Computed values

Calculations on a surface Al atom (bonded to 6 Ni and 4 Al, and to O of the adsorbate; 0.1 Å above the adsorbate-free surface's top heavy atom; one of 2 alike) beside intact adsorbed HCOOH on clean NiAl(110) (surface coverage 1.08 nm⁻²) with PBEsol ΔSCF on r2SCAN+rVV10 geometries (remark: its lab check passed, but had no case like this) yield a core-level Al 2p3/2 binding-energy shift (relative to the substrate's own line) of 0.23 eV.